Relaxed structures from a DFT study of the reaction O-AlMe(OiPr)* + N2H4 → O-Al(OiPr)(NHNH2)* + CH4 (co-reactant's ligand exchange; following O-H* + AlMe2(OiPr) → O-AlMe(OiPr)* + CH4; the grafted Al is bonded to one O and one OH of the surface) on α-cristobalite SiO2(101) with 4.9 single silanols per nm²

They can include metastable forms, forms that only their symmetry keeps from distorting, and reference structures, such as a clean host or a free molecule. Many lattices were held, and may come from another functional. Learned potentials proposed many of the starting structures, and made any amorphous part.

A slab (1 Al, 4 C, 29 H, 2 N, 65 O and 32 Si atoms), relaxed in r2SCAN+rVV10 with the first 40 atoms held:
133
Lattice="12.8567 0 0 -2.0524 12.6918 0 0 0 25" pbc="T T F"
H 7.08 2.814 6
H 3.353 5.987 6
H -0.375 9.16 6
H 8.755 12.333 6
H 1.73 0.184 6.474
H 10.859 3.357 6.474
H 7.132 6.53 6.474
H 3.405 9.703 6.474
O 5.86 1.102 7.332
O 2.133 4.275 7.332
O 11.262 7.448 7.332
O 7.535 10.621 7.332
Si 6.589 2.542 7.355
Si 2.862 5.715 7.355
Si -0.866 8.888 7.355
Si 8.264 12.061 7.355
Si 2.254 0.294 7.843
O 9.266 0.518 7.774
Si 11.383 3.467 7.843
O 5.539 3.691 7.774
Si 7.656 6.64 7.843
O 1.812 6.864 7.774
Si 3.929 9.813 7.843
O 10.942 10.037 7.774
O 0 2.816 7.898
O 9.129 5.989 7.898
O 5.402 9.162 7.898
O 1.675 12.335 7.898
Si 5.232 0.017 8.345
O 2.383 1.84 8.29
Si 1.505 3.19 8.345
O 11.512 5.013 8.29
Si 10.634 6.363 8.345
O 7.785 8.186 8.29
Si 6.907 9.536 8.345
O 4.058 11.358 8.29
O 7.806 2.577 8.414
O 4.078 5.75 8.414
O 0.351 8.923 8.414
O 9.48 12.096 8.414
Si 9.102 1.72 8.848
O 10.41 2.669 8.869
Si 5.381 4.895 8.851
O 6.683 5.851 8.865
Si 1.65 8.062 8.854
O 2.953 9.018 8.867
Si 10.779 11.244 8.856
O -0.77 12.191 8.868
O 5.228 0.63 9.845
O 1.54 3.811 9.829
O 10.678 7.007 9.822
O 6.955 10.178 9.822
O 8.859 1.15 10.338
O 1.45 7.451 10.337
O 5.215 4.328 10.354
O 10.559 10.733 10.378
O 9.269 5.29 11.219
O 5.484 8.495 11.192
Si 4.618 0.39 11.325
O 0.15 2.095 11.266
Si 0.899 3.535 11.277
Si 10.027 6.721 11.263
Si 6.278 9.906 11.254
O 1.767 11.673 11.329
O -0.165 4.712 11.596
O 8.989 7.908 11.609
O 5.261 11.106 11.599
O 3.629 1.61 11.711
Si 9.399 1.319 11.852
Si 5.713 4.548 11.88
Si 1.94 7.644 11.87
Si 11.059 10.859 11.912
O 10.874 0.673 11.964
O 7.181 3.923 12.127
O 3.426 7.048 12.088
O -0.327 10.237 12.082
O 2.035 9.204 12.247
O 9.548 2.875 12.272
O 5.84 6.115 12.26
Si 4.96 7.467 12.337
O 5.816 0.393 12.415
Si 12.368 1.109 12.386
O 2.062 3.605 12.39
Si 8.735 4.266 12.365
O 11.189 6.742 12.389
O 7.435 9.892 12.387
Si 1.225 10.592 12.421
O -1.701 12.402 12.455
Si -0.365 5.843 12.739
O 8.393 0.534 12.841
Si 3.396 2.786 12.813
O 4.666 3.791 12.84
O 0.917 6.824 12.826
Si 8.752 9.031 12.75
Si 5.077 12.212 12.772
O 10.021 10.036 12.851
O 12.409 1.911 13.795
O 8.97 4.97 13.822
O 5.138 8.192 13.792
O 1.416 11.148 13.891
H 9.888 4.952 14.136
O -0.717 5.099 14.149
H 6.041 8.197 14.141
H -0.473 4.161 14.188
H 8.692 7.374 14.248
O 8.429 8.301 14.172
H 4.805 10.513 14.178
O 4.918 11.472 14.207
O 3.1 2.213 14.284
H -0.609 12.496 14.306
H -0.076 1.544 14.636
H 6.41 1.804 14.617
H 3.762 1.632 14.791
N -0.467 12.425 15.32
Al 1.44 11.751 15.502
H 1.803 1.682 15.6
H -1.136 11.708 15.604
O 4.344 0.564 15.698
C 6.249 2.023 15.675
H 5.629 2.924 15.742
N 1.086 0.997 15.865
H 7.218 2.239 16.132
H 4.173 12.671 16.307
C 5.574 0.859 16.377
H 1.019 9.543 16.753
H 1.109 0.909 16.878
C 1.53 10.486 16.977
H 2.568 10.227 17.217
C 5.283 1.164 17.836
H 4.627 2.037 17.913
H 1.093 10.879 17.903
H 4.794 0.314 18.319
H 6.208 1.38 18.378

A slab (1 Al, 4 C, 29 H, 2 N, 65 O and 32 Si atoms), relaxed in r2SCAN+rVV10 with the first 40 atoms held:
133
Lattice="12.8567 0 0 -2.0524 12.6918 0 0 0 25" pbc="T T F"
H 7.08 2.814 6
H 3.353 5.987 6
H -0.375 9.16 6
H 8.755 12.333 6
H 1.73 0.184 6.474
H 10.859 3.357 6.474
H 7.132 6.53 6.474
H 3.405 9.703 6.474
O 5.86 1.102 7.332
O 2.133 4.275 7.332
O 11.262 7.448 7.332
O 7.535 10.621 7.332
Si 6.589 2.542 7.355
Si 2.862 5.715 7.355
Si -0.866 8.888 7.355
Si 8.264 12.061 7.355
Si 2.254 0.294 7.843
O 9.266 0.518 7.774
Si 11.383 3.467 7.843
O 5.539 3.691 7.774
Si 7.656 6.64 7.843
O 1.812 6.864 7.774
Si 3.929 9.813 7.843
O 10.942 10.037 7.774
O 0 2.816 7.898
O 9.129 5.989 7.898
O 5.402 9.162 7.898
O 1.675 12.335 7.898
Si 5.232 0.017 8.345
O 2.383 1.84 8.29
Si 1.505 3.19 8.345
O 11.512 5.013 8.29
Si 10.634 6.363 8.345
O 7.785 8.186 8.29
Si 6.907 9.536 8.345
O 4.058 11.358 8.29
O 7.806 2.577 8.414
O 4.078 5.75 8.414
O 0.351 8.923 8.414
O 9.48 12.096 8.414
Si 9.102 1.719 8.848
Si 5.38 4.895 8.848
O 10.409 2.67 8.868
O 6.683 5.849 8.868
Si 1.649 8.067 8.864
O 2.958 9.014 8.865
Si 10.775 11.241 8.856
O -0.771 12.188 8.867
O 5.291 0.635 9.833
O 1.564 3.781 9.848
O 10.676 7.002 9.825
O 6.927 10.169 9.828
O 8.851 1.151 10.335
O 5.191 4.325 10.351
O 1.446 7.53 10.379
O 10.525 10.71 10.362
O 0.072 2.083 11.21
O 9.228 5.3 11.199
O 5.488 8.48 11.236
O 1.8 11.581 11.179
Si 4.626 0.305 11.26
Si 0.876 3.482 11.275
Si 10.015 6.717 11.262
Si 6.268 9.903 11.272
O 3.57 1.502 11.579
O -0.113 4.71 11.604
O 8.991 7.912 11.618
O 5.245 11.099 11.628
Si 9.368 1.331 11.857
Si 5.684 4.527 11.878
Si 1.899 7.706 11.93
Si 11.024 10.871 11.894
O 10.824 0.664 12.002
O -0.354 10.252 12.026
O 7.155 3.926 12.126
O 3.385 7.109 12.141
O 9.528 2.892 12.255
O 5.746 6.077 12.309
O 5.747 0.346 12.424
Si 12.33 1.117 12.385
O 2.028 3.428 12.432
Si 8.711 4.278 12.353
O 11.171 6.693 12.393
Si 4.932 7.474 12.387
O 1.97 9.248 12.4
O 7.435 9.903 12.389
Si 1.172 10.659 12.379
O -1.74 12.414 12.389
Si 3.412 2.655 12.681
O 8.322 0.586 12.832
O 4.643 3.681 12.803
Si -0.369 5.821 12.756
Si 8.748 9.037 12.759
Si 5.05 12.218 12.793
O 0.883 6.84 12.854
O 10.015 10.038 12.853
O 1.323 11.475 13.738
O 12.418 1.96 13.753
O 8.939 4.987 13.807
O 5.133 8.18 13.842
H -0.536 4.078 14.12
H 9.845 4.938 14.148
O -0.693 5.038 14.148
O 3.359 1.858 14.159
H 6.045 8.231 14.166
O 8.401 8.307 14.174
O 4.947 11.524 14.249
H 8.695 7.393 14.274
H 4.703 10.591 14.275
H -0.102 1.611 14.676
H 4.095 2.046 14.78
H -1.32 12.153 14.812
Al 3.087 0.041 14.865
H 2.57 9.397 15.197
H 1.575 7.94 15.383
N -0.679 12.651 15.418
N 0.65 1.104 15.929
C 2.006 8.793 15.907
O 4.303 0.503 15.983
H 1.328 1.819 16.185
H 1.205 9.396 16.338
H 6.894 0.733 16.378
H 3.306 11.508 16.508
H 2.667 8.441 16.699
H 0.188 0.842 16.799
C 3 12.469 16.948
C 6.301 0.571 17.28
H 6.025 1.542 17.704
H 1.241 11.644 17.901
H 6.919 0.039 18.007
C 2.141 12.202 18.174
H 3.887 0.456 18.63
H 2.692 11.621 18.919

A slab (1 Al, 4 C, 29 H, 2 N, 65 O and 32 Si atoms), relaxed in r2SCAN+rVV10 with the first 40 atoms held:
133
Lattice="12.8567 0 0 -2.0524 12.6918 0 0 0 25" pbc="T T F"
H 7.08 2.814 6
H 3.353 5.987 6
H -0.375 9.16 6
H 8.755 12.333 6
H 1.73 0.184 6.474
H 10.859 3.357 6.474
H 7.132 6.53 6.474
H 3.405 9.703 6.474
O 5.86 1.102 7.332
O 2.133 4.275 7.332
O 11.262 7.448 7.332
O 7.535 10.621 7.332
Si 6.589 2.542 7.355
Si 2.862 5.715 7.355
Si -0.866 8.888 7.355
Si 8.264 12.061 7.355
Si 2.254 0.294 7.843
O 9.266 0.518 7.774
Si 11.383 3.467 7.843
O 5.539 3.691 7.774
Si 7.656 6.64 7.843
O 1.812 6.864 7.774
Si 3.929 9.813 7.843
O 10.942 10.037 7.774
O 0 2.816 7.898
O 9.129 5.989 7.898
O 5.402 9.162 7.898
O 1.675 12.335 7.898
Si 5.232 0.017 8.345
O 2.383 1.84 8.29
Si 1.505 3.19 8.345
O 11.512 5.013 8.29
Si 10.634 6.363 8.345
O 7.785 8.186 8.29
Si 6.907 9.536 8.345
O 4.058 11.358 8.29
O 7.806 2.577 8.414
O 4.078 5.75 8.414
O 0.351 8.923 8.414
O 9.48 12.096 8.414
Si 9.103 1.72 8.851
O 10.411 2.67 8.868
Si 5.38 4.894 8.851
O 6.683 5.848 8.865
Si 1.652 8.067 8.852
O 2.955 9.02 8.866
Si 10.776 11.238 8.851
O -0.776 12.192 8.869
O 5.226 0.644 9.837
O 1.523 3.806 9.834
O 10.686 6.99 9.832
O 6.965 10.19 9.814
O 8.876 1.16 10.349
O 1.47 7.484 10.349
O 10.546 10.659 10.343
O 5.196 4.334 10.353
O 9.282 5.266 11.227
O 5.527 8.49 11.189
Si 6.301 9.911 11.25
Si 4.613 0.413 11.319
O 0.13 2.145 11.345
Si 0.91 3.566 11.3
Si 10.035 6.7 11.273
O 1.743 11.708 11.311
O -0.138 4.761 11.623
O 8.993 7.882 11.622
O 5.27 11.098 11.592
O 3.64 1.644 11.707
Si 9.407 1.307 11.869
Si 5.71 4.544 11.874
Si 1.983 7.716 11.869
Si 11.077 10.805 11.863
O 10.883 0.668 11.993
O -0.309 10.176 12.013
O 7.177 3.899 12.078
O 3.454 7.089 12.093
O 9.55 2.861 12.316
O 5.857 6.11 12.259
Si 4.998 7.474 12.341
O 2.089 9.272 12.254
O -1.673 12.358 12.318
O 5.82 0.393 12.396
Si 12.404 1.046 12.382
O 2.079 3.635 12.401
Si 8.719 4.247 12.361
O 11.185 6.71 12.417
O 7.468 9.909 12.371
Si 1.207 10.629 12.406
Si -0.308 5.907 12.75
Si 8.766 9.024 12.749
O 8.394 0.514 12.842
Si 3.403 2.797 12.834
O 0.945 6.918 12.834
O 10.055 10.003 12.84
Si 5.068 12.202 12.765
O 4.673 3.806 12.853
O 8.894 4.965 13.822
O 5.186 8.201 13.793
O 12.552 1.575 13.92
O 1.299 11.216 13.872
H -0.381 2.522 14.084
H 6.087 8.195 14.148
H 9.758 4.861 14.238
O -0.522 5.158 14.194
O 8.409 8.31 14.17
H 4.853 10.486 14.168
O 4.874 11.452 14.19
O 3.102 2.228 14.3
H 8.684 7.39 14.269
H 6.644 1.922 14.515
H 3.81 1.677 14.784
H 0.08 5.407 14.9
H -1 11.056 14.86
H 1.833 0.712 15.053
H 10.797 12.229 15.244
O 4.585 0.609 15.52
Al 1.647 11.795 15.464
C 6.413 2.16 15.556
H 5.746 3.029 15.562
N -1.264 11.704 15.599
N -0.157 12.628 15.728
H 7.343 2.437 16.06
H 6.448 0.131 16.246
C 5.755 0.982 16.253
H 1.647 9.486 16.589
H 1.823 0.356 16.652
C 2.069 10.469 16.824
H 3.152 10.334 16.925
C 5.375 1.313 17.687
H 4.666 2.148 17.702
H 1.695 10.745 17.817
H 4.912 0.45 18.174
H 6.255 1.599 18.269

A slab (1 Al, 4 C, 29 H, 2 N, 65 O and 32 Si atoms), relaxed in r2SCAN+rVV10 with the first 40 atoms held:
133
Lattice="12.8567 0 0 -2.0524 12.6918 0 0 0 25" pbc="T T F"
H 7.08 2.814 6
H 3.353 5.987 6
H -0.375 9.16 6
H 8.755 12.333 6
H 1.73 0.184 6.474
H 10.859 3.357 6.474
H 7.132 6.53 6.474
H 3.405 9.703 6.474
O 5.86 1.102 7.332
O 2.133 4.275 7.332
O 11.262 7.448 7.332
O 7.535 10.621 7.332
Si 6.589 2.542 7.355
Si 2.862 5.715 7.355
Si -0.866 8.888 7.355
Si 8.264 12.061 7.355
Si 2.254 0.294 7.843
O 9.266 0.518 7.774
Si 11.383 3.467 7.843
O 5.539 3.691 7.774
Si 7.656 6.64 7.843
O 1.812 6.864 7.774
Si 3.929 9.813 7.843
O 10.942 10.037 7.774
O 0 2.816 7.898
O 9.129 5.989 7.898
O 5.402 9.162 7.898
O 1.675 12.335 7.898
Si 5.232 0.017 8.345
O 2.383 1.84 8.29
Si 1.505 3.19 8.345
O 11.512 5.013 8.29
Si 10.634 6.363 8.345
O 7.785 8.186 8.29
Si 6.907 9.536 8.345
O 4.058 11.358 8.29
O 7.806 2.577 8.414
O 4.078 5.75 8.414
O 0.351 8.923 8.414
O 9.48 12.096 8.414
Si 9.11 1.723 8.845
Si 10.775 11.238 8.849
O 10.409 2.68 8.864
Si 5.378 4.89 8.852
O 6.678 5.849 8.866
Si 1.65 8.066 8.856
O 2.957 9.017 8.867
O -0.774 12.188 8.867
O 5.263 0.632 9.84
O 1.539 3.84 9.818
O 10.675 7.017 9.817
O 6.893 10.161 9.838
O 8.953 1.147 10.346
O 5.193 4.285 10.34
O 10.516 10.664 10.334
O 1.457 7.499 10.359
O 0.15 2.12 11.224
O 9.186 5.355 11.187
Si 9.993 6.757 11.248
O 1.789 11.627 11.244
Si 4.609 0.357 11.292
Si 0.892 3.56 11.263
O 5.477 8.521 11.329
Si 6.27 9.934 11.308
O 3.586 1.561 11.639
O -0.156 4.741 11.609
O 8.975 7.96 11.59
O 5.274 11.149 11.687
Si 11.072 10.826 11.845
Si 9.466 1.401 11.859
Si 5.683 4.485 11.871
Si 1.919 7.68 11.901
O -0.322 10.165 11.938
O 10.919 0.763 12.13
O 7.166 3.892 12.108
O 3.395 7.062 12.138
O 9.591 2.97 12.216
O 5.784 6.057 12.227
Si 8.704 4.314 12.338
O 2.034 9.23 12.343
O -1.636 12.382 12.258
O 5.769 0.389 12.428
Si 12.48 1.09 12.37
O 2.064 3.596 12.377
O 11.144 6.74 12.385
Si 4.943 7.421 12.397
O 7.461 9.958 12.402
Si 1.174 10.621 12.373
Si -0.395 5.871 12.747
Si 8.765 9.072 12.75
O 8.392 0.67 12.818
Si 3.364 2.71 12.761
O 4.653 3.688 12.832
O 0.877 6.865 12.836
O 10.047 10.051 12.833
Si 5.099 12.328 12.784
O -0.135 1.778 13.829
O 8.921 5.013 13.797
O 1.261 11.322 13.794
O 5.116 7.994 13.915
H 9.824 4.97 14.146
H 0.779 1.753 14.155
O 2.971 2.052 14.196
O -0.757 5.148 14.163
H 6.024 8.162 14.203
O 8.417 8.341 14.164
H -0.392 4.268 14.315
H 8.742 7.44 14.286
O 5.009 11.701 14.291
H 3.102 9.292 14.397
H 3.429 1.259 14.5
H -0.994 8.973 14.573
H 5.666 12.051 14.9
N 3.112 9.735 15.32
H 3.957 10.305 15.321
H -1.478 11.29 15.299
Al 1.471 10.829 15.466
C -0.897 9.228 15.644
H 10.033 10.225 15.725
O 0.459 9.509 15.926
C 11.086 10.44 15.928
H 3.779 7.98 16.013
H 4.634 0.335 16.236
H -0.685 7.164 16.239
H 10.494 7.744 16.231
N 3.214 8.747 16.372
C 11.529 8.02 16.459
H 2.261 8.408 16.502
C 1.771 12.384 16.606
H 2.933 0.325 16.703
H -1.665 10.734 16.977
H -1.258 8.244 17.528
H 2.051 12.098 17.626

A slab (1 Al, 4 C, 29 H, 2 N, 65 O and 32 Si atoms), relaxed in r2SCAN+rVV10 with the first 40 atoms held:
133
Lattice="12.8567 0 0 -2.0524 12.6918 0 0 0 25" pbc="T T F"
H 7.08 2.814 6
H 3.353 5.987 6
H -0.375 9.16 6
H 8.755 12.333 6
H 1.73 0.184 6.474
H 10.859 3.357 6.474
H 7.132 6.53 6.474
H 3.405 9.703 6.474
O 5.86 1.102 7.332
O 2.133 4.275 7.332
O 11.262 7.448 7.332
O 7.535 10.621 7.332
Si 6.589 2.542 7.355
Si 2.862 5.715 7.355
Si -0.866 8.888 7.355
Si 8.264 12.061 7.355
Si 2.254 0.294 7.843
O 9.266 0.518 7.774
Si 11.383 3.467 7.843
O 5.539 3.691 7.774
Si 7.656 6.64 7.843
O 1.812 6.864 7.774
Si 3.929 9.813 7.843
O 10.942 10.037 7.774
O 0 2.816 7.898
O 9.129 5.989 7.898
O 5.402 9.162 7.898
O 1.675 12.335 7.898
Si 5.232 0.017 8.345
O 2.383 1.84 8.29
Si 1.505 3.19 8.345
O 11.512 5.013 8.29
Si 10.634 6.363 8.345
O 7.785 8.186 8.29
Si 6.907 9.536 8.345
O 4.058 11.358 8.29
O 7.806 2.577 8.414
O 4.078 5.75 8.414
O 0.351 8.923 8.414
O 9.48 12.096 8.414
Si 9.102 1.719 8.848
O 10.41 2.669 8.868
Si 5.381 4.895 8.851
O 6.682 5.851 8.864
Si 1.65 8.061 8.853
O 2.953 9.018 8.867
Si 10.779 11.244 8.856
O -0.77 12.19 8.867
O 5.232 0.636 9.841
O 1.539 3.81 9.829
O 10.681 7.007 9.822
O 6.953 10.177 9.822
O 8.861 1.148 10.338
O 1.448 7.448 10.335
O 5.213 4.331 10.355
O 10.557 10.732 10.377
O 9.27 5.289 11.214
O 5.486 8.493 11.197
Si 4.619 0.391 11.319
O 0.151 2.095 11.27
Si 0.901 3.535 11.279
Si 10.029 6.72 11.262
Si 6.28 9.904 11.257
O 1.768 11.673 11.307
O -0.16 4.714 11.598
O 8.991 7.907 11.608
O 5.263 11.103 11.604
O 3.628 1.609 11.708
Si 9.4 1.318 11.852
Si 5.713 4.548 11.881
Si 1.94 7.646 11.867
Si 11.06 10.856 11.909
O 10.875 0.671 11.965
O 7.182 3.924 12.122
O 3.425 7.048 12.083
O -0.325 10.236 12.072
O 2.04 9.208 12.234
O 9.55 2.875 12.268
O 5.837 6.114 12.267
Si 4.957 7.466 12.341
O 5.814 0.391 12.411
Si 12.37 1.106 12.388
O 2.065 3.605 12.39
Si 8.736 4.266 12.361
O 11.188 6.737 12.391
O 7.44 9.893 12.386
Si 1.229 10.596 12.402
O -1.699 12.398 12.454
Si -0.362 5.844 12.741
O 8.391 0.536 12.84
Si 3.397 2.782 12.811
O 4.668 3.787 12.84
O 0.915 6.832 12.827
Si 8.756 9.029 12.751
Si 5.077 12.213 12.772
O 10.026 10.032 12.852
O 12.413 1.903 13.799
O 8.97 4.971 13.817
O 5.126 8.193 13.797
O 1.422 11.165 13.867
H 9.884 4.945 14.139
H -0.456 4.164 14.196
O -0.707 5.099 14.153
H 6.024 8.188 14.158
O 8.429 8.301 14.173
H 4.809 10.519 14.186
O 4.914 11.479 14.211
O 3.1 2.208 14.282
H 8.703 7.378 14.258
H -0.616 12.461 14.313
H -0.073 1.528 14.636
H 6.407 1.784 14.63
H 3.758 1.626 14.79
N -0.469 12.397 15.327
Al 1.446 11.734 15.489
H 1.81 1.654 15.59
H -1.138 11.684 15.62
O 4.331 0.555 15.707
C 6.239 2.01 15.685
H 5.621 2.912 15.745
N 1.091 0.975 15.863
H 7.206 2.225 16.147
H 4.155 12.661 16.327
C 5.557 0.851 16.39
H 1.02 9.505 16.693
H 1.119 0.895 16.876
C 1.566 10.427 16.924
H 2.605 10.13 17.108
C 5.259 1.161 17.846
H 4.606 2.037 17.916
H 1.181 10.802 17.879
H 4.763 0.315 18.329
H 6.181 1.376 18.394

A slab (1 Al, 4 C, 29 H, 2 N, 65 O and 32 Si atoms), relaxed in r2SCAN+rVV10 with the first 40 atoms held:
133
Lattice="12.8567 0 0 -2.0524 12.6918 0 0 0 25" pbc="T T F"
H 7.08 2.814 6
H 3.353 5.987 6
H -0.375 9.16 6
H 8.755 12.333 6
H 1.73 0.184 6.474
H 10.859 3.357 6.474
H 7.132 6.53 6.474
H 3.405 9.703 6.474
O 5.86 1.102 7.332
O 2.133 4.275 7.332
O 11.262 7.448 7.332
O 7.535 10.621 7.332
Si 6.589 2.542 7.355
Si 2.862 5.715 7.355
Si -0.866 8.888 7.355
Si 8.264 12.061 7.355
Si 2.254 0.294 7.843
O 9.266 0.518 7.774
Si 11.383 3.467 7.843
O 5.539 3.691 7.774
Si 7.656 6.64 7.843
O 1.812 6.864 7.774
Si 3.929 9.813 7.843
O 10.942 10.037 7.774
O 0 2.816 7.898
O 9.129 5.989 7.898
O 5.402 9.162 7.898
O 1.675 12.335 7.898
Si 5.232 0.017 8.345
O 2.383 1.84 8.29
Si 1.505 3.19 8.345
O 11.512 5.013 8.29
Si 10.634 6.363 8.345
O 7.785 8.186 8.29
Si 6.907 9.536 8.345
O 4.058 11.358 8.29
O 7.806 2.577 8.414
O 4.078 5.75 8.414
O 0.351 8.923 8.414
O 9.48 12.096 8.414
Si 9.112 1.723 8.846
Si 10.774 11.237 8.849
O 10.408 2.683 8.864
Si 5.378 4.891 8.854
O 6.679 5.85 8.865
Si 1.651 8.066 8.854
O 2.956 9.02 8.867
O -0.773 12.186 8.868
O 1.527 3.862 9.806
O 10.667 7.024 9.816
O 6.935 10.158 9.833
O 5.235 0.61 9.856
O 8.971 1.148 10.348
O 5.199 4.298 10.347
O 10.498 10.663 10.331
O 1.466 7.487 10.353
O 0.151 2.159 11.238
O 9.164 5.395 11.208
Si 9.981 6.791 11.249
Si 4.587 0.407 11.328
Si 0.884 3.605 11.256
O 5.432 8.582 11.313
Si 6.261 9.972 11.281
O 1.72 11.705 11.357
O -0.171 4.785 11.592
O 8.972 8.007 11.582
O 5.3 11.233 11.574
O 3.621 1.658 11.66
Si 11.05 10.842 11.842
Si 9.474 1.422 11.863
Si 5.679 4.537 11.878
Si 1.92 7.704 11.892
O -0.358 10.155 11.938
O 7.154 3.931 12.14
O 10.93 0.802 12.166
O 9.578 2.996 12.198
O 5.799 6.119 12.191
O 3.393 7.093 12.164
O -1.634 12.402 12.227
O 2.023 9.26 12.297
Si 12.5 1.118 12.382
O 2.061 3.68 12.352
Si 8.697 4.339 12.351
O 11.131 6.778 12.388
Si 4.941 7.469 12.389
O 7.418 9.984 12.419
Si 1.125 10.615 12.411
O 5.765 0.403 12.452
Si -0.404 5.909 12.736
Si 8.741 9.108 12.748
Si 5.105 12.346 12.734
O 8.396 0.686 12.817
Si 3.352 2.798 12.79
O 0.868 6.907 12.837
O 10.012 10.099 12.847
O 4.64 3.788 12.861
O -0.075 1.776 13.843
O 8.937 5.011 13.819
O 5.161 8.041 13.905
O 1.134 11.166 13.893
H 0.86 1.807 14.118
H 9.85 4.97 14.142
O 2.925 2.17 14.207
O -0.766 5.192 14.155
H 6.085 8.1 14.189
O 8.38 8.365 14.155
O 5.035 11.613 14.202
H -0.34 4.349 14.349
H 8.764 7.492 14.307
H 5.902 11.333 14.516
H 3.507 1.501 14.699
H 1.935 8.916 14.919
H 3.482 8.483 15.167
H 3.753 10.647 15.158
H 6.727 1.441 15.364
H 5.568 2.782 15.383
O 4.284 0.45 15.54
Al 1.482 11.561 15.534
N 2.68 8.93 15.611
N 3.021 10.329 15.81
C 6.043 2.01 15.997
C 4.987 1.099 16.6
H 3.407 10.399 16.749
H 6.623 2.505 16.781
H -0.22 10.133 16.815
H -0.735 11.816 16.784
H 3.507 2.634 16.904
C 0.141 11.165 16.883
H 5.494 0.33 17.21
C 4.014 1.859 17.488
H 3.256 1.187 17.899
H 0.517 11.301 17.905
H 4.54 2.34 18.317

A slab (1 Al, 4 C, 25 H, 65 O and 32 Si atoms), relaxed in r2SCAN+rVV10 with the first 40 atoms held:
127
Lattice="12.8567 0 0 -2.0524 12.6918 0 0 0 25" pbc="T T F"
H 7.08 2.814 6
H 3.353 5.987 6
H -0.375 9.16 6
H 8.755 12.333 6
H 1.73 0.184 6.474
H 10.859 3.357 6.474
H 7.132 6.53 6.474
H 3.405 9.703 6.474
O 5.86 1.102 7.332
O 2.133 4.275 7.332
O 11.262 7.448 7.332
O 7.535 10.621 7.332
Si 6.589 2.542 7.355
Si 2.862 5.715 7.355
Si -0.866 8.888 7.355
Si 8.264 12.061 7.355
Si 2.254 0.294 7.843
O 9.266 0.518 7.774
Si 11.383 3.467 7.843
O 5.539 3.691 7.774
Si 7.656 6.64 7.843
O 1.812 6.864 7.774
Si 3.929 9.813 7.843
O 10.942 10.037 7.774
O 0 2.816 7.898
O 9.129 5.989 7.898
O 5.402 9.162 7.898
O 1.675 12.335 7.898
Si 5.232 0.017 8.345
O 2.383 1.84 8.29
Si 1.505 3.19 8.345
O 11.512 5.013 8.29
Si 10.634 6.363 8.345
O 7.785 8.186 8.29
Si 6.907 9.536 8.345
O 4.058 11.358 8.29
O 7.806 2.577 8.414
O 4.078 5.75 8.414
O 0.351 8.923 8.414
O 9.48 12.096 8.414
Si 9.107 1.719 8.856
O 10.408 2.676 8.868
Si 5.379 4.895 8.855
O 6.682 5.85 8.865
Si 1.65 8.064 8.851
O 2.954 9.021 8.866
Si 10.783 11.237 8.856
O -0.776 12.197 8.865
O 5.219 0.675 9.818
O 1.518 3.836 9.821
O 10.649 7.003 9.825
O 6.936 10.19 9.819
O 1.457 7.461 10.336
O 8.924 1.149 10.364
O 5.193 4.348 10.365
O 10.604 10.651 10.352
O 0.038 2.199 11.248
O 9.182 5.349 11.248
O 5.452 8.523 11.203
Si 6.252 9.928 11.247
Si 4.519 0.466 11.257
Si 0.833 3.614 11.26
Si 9.967 6.769 11.263
O 1.68 11.747 11.255
O 3.553 1.702 11.61
O -0.185 4.833 11.569
O 8.946 7.98 11.583
O 5.219 11.133 11.578
Si 9.391 1.367 11.904
Si 5.641 4.571 11.907
Si 1.915 7.72 11.868
Si 11.071 10.876 11.892
O 3.387 7.112 12.145
O 10.858 0.777 12.192
O 7.108 3.958 12.18
O 2.046 9.292 12.176
O -0.323 10.272 12.18
O -1.686 12.45 12.234
O 5.733 0.479 12.345
O 9.463 2.928 12.293
O 5.771 6.139 12.291
Si 12.419 1.145 12.394
O 1.977 3.653 12.397
Si 8.659 4.324 12.399
O 11.117 6.8 12.4
Si 4.927 7.511 12.366
O 7.393 9.96 12.392
Si 1.232 10.676 12.41
Si -0.405 5.942 12.732
Si 8.727 9.1 12.736
Si 4.982 12.301 12.656
O 8.33 0.544 12.836
Si 3.303 2.803 12.79
O 4.575 3.812 12.849
O 0.858 6.948 12.824
O 9.991 10.101 12.825
O 5.159 8.27 13.801
O 1.598 11.28 13.832
O -0.161 1.805 13.855
O 8.912 5.016 13.855
O -0.751 5.208 14.146
O 4.557 11.516 14.09
H 0.76 1.772 14.164
O 2.959 2.123 14.203
H 9.828 4.98 14.171
H 6.054 8.186 14.163
O 8.373 8.374 14.151
H 4.927 10.621 14.201
H -0.314 4.369 14.332
H 8.745 7.497 14.306
H 3.646 1.542 14.662
H 7.138 1.797 14.932
H 5.889 3.049 15.046
Al 2.808 11.637 15.014
O 4.754 0.645 15.356
C 6.469 2.321 15.62
H 3.298 9.348 16.041
C 5.539 1.351 16.328
H 7.085 2.864 16.342
C 3.12 10.356 16.436
H 3.99 2.782 16.761
H 6.144 0.619 16.888
H 2.256 10.278 17.105
H 3.982 10.609 17.064
C 4.607 2.055 17.297
H 3.945 1.337 17.787
H 5.175 2.585 18.066
